Calculated properties

GGA-PBEsol gives RuCo3Si8 (space group R-3m) (biaxially strained by -1.2% in the (0001) plane) a density of states within about 0.4 eV of the Fermi level of 0.337 states/eV per atom, an energy relative to the unstrained cell of 3.948 meV/atom and a mean in-plane stress, positive in tension of -4.073 GPa.

r2SCAN meta-GGA gives Ti3MoAl8 (space group Imm2) (-1.5% biaxial strain in the (001) plane) a density of states within about 0.4 eV of the Fermi level of 0.490 states/eV per atom, an energy relative to the unstrained cell of 5.714 meV/atom and a mean in-plane stress, positive in tension of -3.814 GPa.